Computed values

compound, symmetry, system, functional, result
Re-Ru-Os compound Re14RuOs, Amm2, -, r2SCAN, volume 14.6 Å³ per atom
Y6Al2C, Fm-3m, (111) surface, r2SCAN, γ_surf 1.06 J m⁻²